[DFT-PBE] GaAlAs₂ (Cm, monoclinic) (remark: doubtful: it includes the strain energy of another functional's geometry): formation energy = -0.41 eV/atom
[DFT (LDA)] Nb₄N₅ (I4/m, tetragonal) (remark: doubtful: it includes the strain energy of another functional's geometry): formation energy = -1.46 eV/atom
[SevenNet-l3i5 (machine-learned potential)] GaIn₂Sb₃ (Pm, monoclinic): formation energy = -0.12 eV/atom
[DFT-PBEsol] NiTi₂HfSi₄ (Pm, monoclinic): formation energy = -0.60 eV/atom
[DFT-r2SCAN] marcasite FeTe2 (Pnnm) (remark: doubtful: it includes the strain energy of another functional's geometry): formation energy = -0.07 eV/atom; vs lab value: formation enthalpy -17.3 kcal/mol (ε, 298 K)
[DFT-PBEsol] In₂AuNi₂ (P3m1, trigonal): formation energy = -0.17 eV/atom
[DFT-PBEsol] BaAg2As2 (I4/mmm): formation energy = -0.50 eV/atom
[DFT-PBEsol] In₄Sb₂AsP (P4̄2m, tetragonal) (remark: doubtful: it includes the strain energy of another functional's geometry): formation energy = -0.10 eV/atom
[PET-OMat-S (machine-learned potential)] BiSnSbTe₄ (R3m, rhombohedral) (remark: doubtful: it includes the strain energy of another functional's geometry): formation energy = -0.21 eV/atom
[PBEsol+D3] GaIn₅Te₃Se₃ (Cm, monoclinic), 2D sheet, 1L (remark: doubtful: it includes the strain energy of another functional's geometry): formation energy = -0.31 eV/atom
[DFT-PBEsol] wurtzite SiGe (P63mc): formation energy = 0.03 eV/atom
[PET-OMAD-S (machine-learned potential)] Cs₅ClBr₄ (I4/m, tetragonal): formation energy = -1.91 eV/atom
[PBEsol+D3(BJ)] Al2GaB3N3P3 (P-62m): formation energy = -0.28 eV/atom
[optB88-vdW] Mo₂HfWS₅Se₃ (Pm, monoclinic): formation energy = -1.01 eV/atom
[PET-OMat-S (machine-learned potential)] Pt₆SiGe₃ (C2/m, monoclinic): formation energy = -0.48 eV/atom
[PBE+D3(BJ)] BiSn₂Sr₄SbP₄ (I4mm, tetragonal): formation energy = -0.75 eV/atom